Q: What does HSE06 give for a substitutional fluorine dopant in C in Fd-3m, cubic (remark: this charge state isn't settled)?
A: The shortest F–C separation, defect charge +2 is 1.48 Å, the off-centre displacement of the F atom at charge +2 is 0.26 Å, the shortest F–C separation, defect charge -2 is 1.29 Å and the off-centre displacement of the F atom at charge -2 is 0.52 Å.

Q: What does ωB97M-V//ωB97X-D3(BJ) give for the gas-phase fragmentation of precursor ion SiF2(NiPr2)⁺ to product ion SiF2⁺ and neutral NiPr2 (remark: not checked against measurements)?
A: The energy change on dissociation at 0 K is 6.02 eV.

Task: estimate the r²SCAN on r²SCAN+rVV10 geometries result for a surface Mg atom (bonded to 5 O, and to O of the adsorbate; 1.1 Å below the adsorbate-free surface's top heavy atom; one of 3 alike) beside the adsorbed product of the step OH* + MeSO3H → O3SMe* + H2O on hydroxylated MgO(111), with 13.1 bridging OH per nm² (coverage 1.09 per nm²) (remark: the product may have lower forms).
Answer: ground-state Bader charge of Mg 1.67 e, net Bader charge of the core-ionized magnesium atom, core-hole charge included 2.31 e and spread of initial-state Mg 2p3/2 binding-energy shifts over like sites (maximum minus minimum) 0.25 eV

Task: estimate the r²SCAN+rVV10 result for MoCl5 adsorbed on a full inhibitor layer of ethanol (bound by EtOH → C2H5O* + ½ H2; 4.2 per nm²), less one molecule per cell, on Pt(111) (clean surface) (surface cell area 1.67 nm²) (remark: not checked against measurements).
Answer: adsorption energy of the intact molecule, negative when bound -1.86 eV

Q: What does RPBE//r²SCAN+rVV10 give for the reaction Ca(CH3)* + F* + CH4(g) → Ca(CH3)2* + HF(g) at a top Ca atom (originally bonded to 7 F) on CaF2(111) (1.52 nm² cell) (remark: not checked against measurements)?
A: The energy change on ligand uptake is 3.25 eV.

Q: What does HSE06-D3(BJ)//r²SCAN+rVV10 give for the reaction Ge (adatom) + Si (top layer) → Ge (top layer) + Si (adatom) (an adatom's exchange into the top layer) on clean Si0.75Ge0.25(001)-(2×1) surface, pseudomorphically strained to Si (−1.0% strain) (2.36 nm² supercell) (remark: not checked against measurements; a spin crossing wasn't calculated; one random arrangement of the alloy)?
A: The activation barrier is 1.37 eV and the reverse barrier is 1.10 eV.

Q: What does ωB97M-V//ωB97X-D3(BJ) give for the electron-induced heterolytic dissociation Co(SiH3)(CO)3 → Co(SiH3)(CO)2⁻ + CO⁺ in the gas phase (remark: not checked against measurements; the double hybrid and the other functionals disagree)?
A: The reaction threshold energy from thermochemistry at 0 K is 13.60 eV.

Q: What does ωB97M-V//ωB97X-D3(BJ) give for dissociative electron attachment to gas-phase OsF2 yielding F⁻ and OsF (remark: not checked against measurements; includes a large, rough spin-orbit shift)?
A: The reaction threshold energy from thermochemistry at 0 K is 1.83 eV.

Task: estimate the PBEsol result for a single Rh adatom on a pseudomorphic two-layer Ir film on Rh(111) (remark: the added element's arrangement is assumed).
Answer: nearest-neighbor Ir distance at the lowest-energy site 2.48 Å, adatom height at the lowest-energy site, relative to the outermost atom of the clean surface 1.95 Å, net atomic charge from Bader analysis at the most stable site 0.09 e, Hirshfeld spin moment (absolute value) of the adsorbed atom at its global-minimum adsorption site 0.00 Bohr magnetons and E_hcp − E_fcc -0.010 eV

Task: estimate the a mean-field microkinetic model on rev-vdW-DF2 (worse than guessing on published processes) result for thermal atomic layer deposition of Ru on Ru(0001) from Ru(dmbd)(CO)3 and O2, with the metal precursor dosed first (doses: 10 Pa for 2 s then 100 Pa for 10 s, with 5 s purges, dmbd: 2,3-dimethylbutadiene) (remark: this model missed its lab check; the model has no sink for the precursor's carbon, so any that stays limits growth; no sign that the precursor is stable; rests on which adsorbates are assumed to crowd each other; the precursor may go on decomposing, so the real window may end far lower; the film may be impure; the window has gaps).
Answer: top of the ALD temperature window over a 50 to 400 °C sweep 400 °C

Q: What does rev-vdW-DF2//r²SCAN+rVV10 give for the reaction HfI4 → HfI3* + I* at a full inhibitor layer of butanethiol (bound by BuSH → C4H9S* + ½ H2; 6.1 per nm²), less one molecule per cell, on bare Cu(111) (1.48 nm² cell) (remark: not checked against measurements; includes a rearrangement of the surface; the inhibitors move aside, over an unknown barrier; the top may be a constrained point on the way into the layer)?
A: The ETS − E(separated reactants) is 0.71 eV and the ETS(inhibited) − ETS(uninhibited), each at its best site is 2.68 eV.

Task: estimate the HSE06 result for wurtzite GaN with Li on 4.17% of the cation sites and Ti on 8.33% of the cation sites (stress-free, one quasi-random Ga42Ti4Li2N48 cell) (remark: not checked against measurements).
Answer: a-axis lattice constant 3.196 Å and lattice constant c 5.173 Å

Q: What does r²SCAN give for a nitrogen-for-oxygen substitution in InGaZnO4 in P2/m, monoclinic (ordered cation arrangement, at the O site with 2 Ga and 2 Zn nearest neighbours, mean distance 1.99 Å, net magnetization 1 μB in charge state +2 and 2 μB in charge state +1, metastable structure in charge state +1) (remark: one charge is never the lowest (negative U); a lower electronic state was found; one charge would lose its carrier to a band; this method missed its lab check)?
A: The trap level Et − Ev (+/2+) is 2.06 eV and the trap depth Ec − Et (+/2+) is -0.27 eV.

Q: What does PBEsol give for Si substituting for Co at the Σ5 (310)[001] symmetric tilt grain boundary in fluorite CoSi2 (antisite coverage of 1 atom per 0.89 nm²) (remark: not checked against measurements; the fracture surfaces are metastable)?
A: The ΔW_sep per antisite atom (Rice-Wang, negative for embrittlement), antisite atom in its lowest-energy site on either fracture surface is -1.01 eV.

Q: What does r²SCAN with HSE06 band edges give for interstitial Si in Cu2O in Pn-3m (remark: a lower state may be missing; spin-orbit coupling matters here, and is left out; a charge may not be stable; the carriers probably lie mostly on the host's atoms)?
A: The trap level Et − Ev (+/2+) is 0.52 eV, the trap depth Ec − Et (+/2+) is 1.51 eV, the trap level Et − Ev (0/+) is 0.58 eV and the trap depth Ec − Et (0/+) is 1.45 eV.

Q: What does scalar-relativistic r²SCAN give for the copper–tungsten neutral-atom pair in isolation (for the lowest-energy unrestricted determinant found)?
A: The expectation value of the total spin-squared operator S² at r = 0.35 Å is 0.81, the expectation value of the total spin-squared operator S² at r = 0.4 Å is 0.76, the expectation value of the total spin-squared operator S² at r = 0.45 Å is 0.76, the expectation value of the total spin-squared operator S² at r = 0.5 Å is 3.76, the expectation value of the total spin-squared operator S² at r = 0.6 Å is 3.76 and the expectation value of the total spin-squared operator S² at r = 0.7 Å is 3.77.

Task: estimate the r²SCAN with HSE06 band edges result for interstitial hydrogen in Si2CN4 in Aea2, orthorhombic (remark: a lower state may be missing).
Answer: highest stable defect charge state 1 e and lowest stable charge state -1 e

Q: What does transition-state theory on r²SCAN-D4//PBE0-D3(BJ) give for the gas-phase reaction TaF4(NEt2) → TaHF4 + EtN=CHMe (remark: not checked against measurements; the saddle lies below the separated products)?
A: The log10 of the first-order rate coefficient at the high-pressure limit, in s⁻¹, at 200 °C is -5.3, the log10 of the first-order rate coefficient at the high-pressure limit, in s⁻¹, at 300 °C is -2.0 and the log10 of the first-order rate coefficient at the high-pressure limit, in s⁻¹, at 400 °C is 0.3.

Q: What does DD-RSH-CAM give for a platinum-for-titanium substitution in anatase TiO2 in I41/amd, tetragonal (remark: not converged with the cell's size; spin-orbit coupling matters here, and is left out; less sure for a partly filled d or f shell; a charge may not be stable; the carriers may be the host's own)?
A: The trap level Et − Ev (3+/4+) is 1.32 eV and the trap depth Ec − Et (3+/4+) is 3.34 eV.

Task: estimate the PBEsol result for a single Ir adatom at an A step (with a square microfacet), with Cu in every second site of its edge, of Ir(111) (remark: the same calculation in r2SCAN+rVV10 missed its lab check on metal adatoms; the added element's arrangement is assumed).
Answer: atomic adsorption energy at the ascending step edge, relative to the free atom (negative if bound) -7.576 eV

Q: What does ωB97M-V/SMD//B3LYP-D4 give for Si–O bond cleavage in Si(OH)3-OSiH3 (a cluster model of SiO2) by OH⁻ in aqueous solution (1 further explicit water, etchant at 1 mol/L, associative path) (remark: this method missed its lab check; with so few waters the separated reactants lie too high, so the etchant seems too reactive)?
A: The ΔG(separated reactants → reactant complex) at 25 °C is -30.9 kJ mol⁻¹, the activation free energy ΔG‡ from the isolated reactants to TS1 at 25 °C (H transfer with formation of the Si-O bond) is 17.6 kJ mol⁻¹, the ΔG of the adduct intermediate with respect to the separate reactants at 25 °C is -24.5 kJ mol⁻¹, the relative free energy of TS2 at 25 °C (Si-O cleavage, separated reactants taken as zero) is -0.1 kJ mol⁻¹ and the G(product complex) − G(separated reactants) at 25 °C is -31.7 kJ mol⁻¹.

Task: estimate the r²SCAN with semicore states result for an O atom (bonded to 1 Ga and 2 Zn at 1.84 to 1.93 Å) (the lower in coupling of 2 such) in amorphous multicomponent oxide with In, Ga and Zn cations in a mole ratio of 1:1:2 (pristine structure from quench run 5) (remark: such values missed their lab check; a learned potential made the glass).
Answer: electric quadrupole coupling constant C_Q of the O-17 nucleus 4.25 MHz

Task: estimate the r²SCAN+rVV10 result for Al5 cluster on Ta(110) (lowest-energy structure found, unreacted with the surface) (remark: this method missed its lab check).
Answer: binding energy per atom relative to isolated adatoms (positive = bound) 0.34 eV, ΔE for detaching one adatom to infinite separation on the surface 0.44 eV, formation energy per atom with respect to bulk metal -0.57 eV, average binding energy per atom of the supported cluster, free-atom reference (positive = bound) 4.31 eV and energy to split into supported clusters of 3 and 2 atoms 0.67 eV

Task: estimate the r²SCAN on HSE06 geometries result for a phosphorus-for-silicon substitution in hafnon (HfSiO4) (charge 0, spin 1/2, about C2 symmetry, nucleus: Si with 4 O at 1.62 to 1.63 Å, 5.5 Å from the atom with the most spin, mean of 2 alike) (remark: this charge is never the stable one).
Answer: N↑ − N↓ in the atom's Voronoi cell 0.001 electrons

Q: What does PBEsol on r²SCAN+rVV10 geometries give for a free-standing (101) film of 6 cation layers cut from tetragonal (P42/nmc) HfO2 (indexed on a 3.6 × 3.6 × 5.2 Å cell, bare, doped with 1 La for Hf and 1 interstitial H per 45 Å² cell, dopants in the outermost cation layer) (remark: the same calculation in r2SCAN+rVV10 missed its lab check; the doped film is only metastable; the doped film is only metastable with the dopants in the middle)?
A: The seg. energy w.r.t. mid-film (negative means favorable) is -2.805 eV per La.

Task: estimate the HSE06 result for Ru on Si's site in zinc-blende GeSi in F-43m (ordered model, neutral) (remark: from a small supercell, whose images affect the defect strongly).
Answer: isotropic on-site force constant of Ru 16.9 eV/Å²

Q: What does RPBE give for Au2InGa2 in P63/mmc, hexagonal (remark: not checked against measurements)?
A: The total Fermi surface area, summed over both spins is 25.3 Å⁻², the ⟨vF⟩ is 9.38 ×10⁵ m/s and the DOS at EF is 0.409 states/(eV atom).

Task: estimate the r²SCAN+rVV10 result for the band of the antisymmetric Hf-Cl stretch of Cl bonded to Hf (mixed with the torsion of OH bonded to Si; one mode per cell) at the reacting site after the step O-H* + HfCl4 → O-HfCl3* + HCl on amorphous SiO2 slab bearing 4.1 OH per square nanometer of surface (1.5 nm² surface cell) (remark: not checked against measurements; one small patch, and a learned potential made the glass; the product may have lower forms; less sure, as it couples to atoms that were held).
Answer: absolute IR intensity A per cell (E-field perpendicular to the surface) 0.5 km/mol

Q: What does optB88-vdW//r²SCAN+rVV10 give for the reaction Mo(C6H6)2 → Mo(C6H6)* + C6H6 on amorphous Al2O3 with 7.2 OH per nm² (1.11 nm² cell) (remark: r2SCAN+rVV10 missed its lab check on barriers; a higher saddle may lie on the way; a lower path may exist; one patch of a glass that a learned potential made; the slab has a lower form)?
A: The activation energy from the adsorbed state is 1.66 eV.

Q: What does HISS give for Re on Hf's site in monoclinic HfO2 in P21/c (net spin 1 μB at charge -2 and 0 μB at charge -3, in a metastable form at charge -2) (remark: one charge is never the lowest (negative U); such values missed their lab check)?
A: The E_opt (vertical), electron photoionization to the conduction band from charge -3 is 1.89 eV.

Task: estimate the DLPNO-CCSD(T)/CBS//B3LYP-D4 plus ωB97M-V/SMD solvation result for the aqueous cleavage of the Si-H bond of Si(SiH3)3-H (a cluster model of silicon) by NH2O⁻ (3 further explicit waters, etchant at 1 mol/L, associative path) (remark: this method missed its lab check; the change with temperature is unreliable).
Answer: log10(k_Eyring/s⁻¹) per bond at 80 °C with 1 mol/L etchant -1.9

Task: estimate the RPBE//rev-vdW-DF2 result for the surface reaction CH3CC(ads) + O(ads) → CH2CC(ads) + OH(ads) on W(110).
Answer: activation energy relative to the separately adsorbed reactants 1.86 eV